DFT results

Q: What does PBE give for NbTa₂AsO₁₀ (space group Pm) (at 10 GPa)?
A: The lattice constant a is 3.835 Å, the b is 3.729 Å, the lattice parameter c is 12.63 Å, the crystal density is 6.338 g/cm^3 and the average nearest-neighbor distance ⟨d_NN⟩ is 1.842 Å.

Q: What does rev-vdW-DF2 give for Ge2BiSb3Te8 (space group Pm) (-2.4% biaxial strain in the (001) plane)?
A: The lattice constant a is 7.271 Å, the b is 4.199 Å, the lattice parameter c is 14.35 Å, the crystal density is 6.693 g/cm^3, the average nearest-neighbor distance ⟨d_NN⟩ is 2.965 Å and the minimum first-shell distance around Te is 2.818 Å.

Task: estimate the PBEsol result for Sc2InGaO6 (space group Cm).
Answer: lattice constant a 11.37 Å, b 3.146 Å, lattice parameter c 6.826 Å, crystal density 5.225 g/cm^3, average nearest-neighbor distance ⟨d_NN⟩ 1.994 Å and lattice angle β of the conventional cell 105.3 deg

Q: What does PBE+D3(BJ) give for SbVAs₂F₂ (space group P6̄m2) (ε_biax = -1.5% in the (0001) plane)?
A: The lattice constant a is 2.954 Å, the lattice parameter c is 12.85 Å, the crystal density is 6.166 g/cm^3, the average nearest-neighbor distance ⟨d_NN⟩ is 2.506 Å, the minimum first-shell distance around F is 2.416 Å and the maximum distance from F to its first-shell neighbors is 2.416 Å.

Q: What does PBEsol give for Zr₄O₇Te (space group Pmm2) (uniaxially strained by +2.4% along [010])?
A: The lattice constant a is 3.428 Å, the b is 3.859 Å, the lattice parameter c is 12.98 Å, the crystal density is 5.845 g/cm^3, the average nearest-neighbor distance ⟨d_NN⟩ is 2.109 Å and the minimum first-shell distance around O is 1.971 Å.

Task: estimate the PBE result for RuCo₁₁ intermetallic (space group Pmm2) (ε_biax = -3% in the (001) plane).
Answer: lattice constant a 2.445 Å, b 11.80 Å, lattice parameter c 4.475 Å, crystal density 9.641 g/cm^3, average nearest-neighbor distance ⟨d_NN⟩ 2.419 Å and minimum first-shell distance around Co 2.400 Å

Q: What does PBEsol give for Ga₅Al₃N₈ (gallium aluminum nitride) (space group P3m1) (uniaxially strained by +0.5% along [11̄00])?
A: The lattice constant a is 3.166 Å, the lattice parameter c is 20.45 Å, the crystal density is 5.085 g/cm^3, the average nearest-neighbor distance ⟨d_NN⟩ is 1.918 Å, the minimum first-shell distance around Al is 1.897 Å and the maximum distance from Al to its first-shell neighbors is 1.917 Å.

Task: estimate the PBE result for In₃GaO₆ (indium gallium oxide) (space group R3) (uniaxially strained by -1.2% along [0001]).
Answer: lattice constant a 5.457 Å, lattice parameter c 14.23 Å, crystal density 6.924 g/cm^3, average nearest-neighbor distance ⟨d_NN⟩ 2.070 Å, minimum first-shell distance around O 1.992 Å and maximum distance from O to its first-shell neighbors 2.299 Å